Calculations on Ti8C2N [C2/m] with AM05 yield a density of states within about 0.4 eV of the Fermi energy of 0.903 states/eV per atom.

Calculations on a neutral germanium vacancy defect (10-fold site) in LaGe5 [Immm] (calculated in a cell of 24 atoms) with r2SCAN yield a density of states within about 0.4 eV of the Fermi energy of 0.363 states/eV per atom.

Calculations on V8Mo3 [C2/m] with r2SCAN yield a density of states within about 0.4 eV of the Fermi energy of 1.159 states/eV per atom.

With TM, we obtain for 1T-VS2 a density of states within about 0.4 eV of the Fermi energy of 0.573 states/eV per atom, a spin polarization P close to the Fermi level of 30.82 % and a maximum spin magnetic moment on a single atom of 0.831 Bohr magnetons.

Calculations on Nb2VW [P4/mmm] with r2SCAN (remark: not the ground state; doubtful) yield a density of states within about 0.4 eV of the Fermi energy of 1.211 states/eV per atom.

Calculations on a neutral nickel self-interstitial in Rh2NiAl4 [R-3m] (calculated in a cell of 28 atoms) with HSE03 yield a density of states within about 0.4 eV of the Fermi energy of 0.263 states/eV per atom.

Calculations on TiRh2Sn [Immm] with optB88-vdW yield a density of states within about 0.4 eV of the Fermi energy of 0.650 states/eV per atom.

With PBEsol, we obtain for Au substituting for Zn (5-fold site) in Sr2PtZn3Ga4 [C222] (1 in 9) a density of states within about 0.4 eV of the Fermi energy of 0.430 states/eV per atom.

Calculations on a neutral gallium vacancy defect in YRu2Ga2B [P4/mmm] (calculated in a cell of 24 atoms) with r2SCAN yield a density of states within about 0.4 eV of the Fermi energy of 0.410 states/eV per atom.

Calculations on La4GeTe3 [Cmmm] with r2SCAN yield a density of states within about 0.4 eV of the Fermi energy of 0.450 states/eV per atom.

Calculations on PtSbTe [P2_13] with HSEsol yield a density of states within about 0.4 eV of the Fermi energy of 0.382 states/eV per atom.

With AM05, we obtain for GaSn7Si6Ge10 [P1] (middle pair) (remark: doubtful) a density of states within about 0.4 eV of the Fermi energy of 0.123 states/eV per atom.

Calculations on a neutral In-on-Se antisite (3-fold site) in In5Se8 [I-4m2] (26-atom cell) with vdW-DF3-opt2 yield a density of states within about 0.4 eV of the Fermi energy of 0.181 states/eV per atom.

With GAM, we obtain for Heusler MnCo2Si a density of states within about 0.4 eV of the Fermi energy of 0.419 states/eV per atom, a spin polarization P close to the Fermi level of 42.35 % and a maximum spin magnetic moment on a single atom of 3.182 Bohr magnetons. Experiment gives MnCo2Si (Fm-3m) an ordered moment of 3.57 μB (Heusler, for Mn).

Calculations on boron on the carbon site in Hf4AuZnC2 [P-6m2] (site fraction 1/8) with r2SCAN+D3(BJ)-ATM yield a density of states within about 0.4 eV of the Fermi energy of 0.563 states/eV per atom.

With rev-vdW-DF2, we obtain for a neutral calcium vacancy defect (site 1 of 2) in Ca3Pd2As4 [C2/m] (calculated in a cell of 36 atoms) (remark: doubtful) a density of states within about 0.4 eV of the Fermi energy of 0.392 states/eV per atom.